* Ba1 O6 Rh1 Sb1 (P312): HISS magnetic moment 0.22 μB per atom
* Ag3 Au1 (Pmm2): HSE12s D(E) averaged from about 0.2 eV below to about 0.2 eV above E$_F$ 0.213 states/eV per atom, mean Fermi velocity ⟨v$_F$⟩ 13.02 10⁵ m/s
* Ba4SrAu2S4O4 (Immm): DFT (r2SCAN) (remark: doubtful) average high-frequency dielectric constant 5.074, directionally averaged long-wavelength refractive index 2.252
* Ac1 Al1 F6 (R-3m), 8 GPa: DFT (r2SCAN) (remark: without LO-TO splitting) highest Γ-point phonon frequency 652 cm⁻¹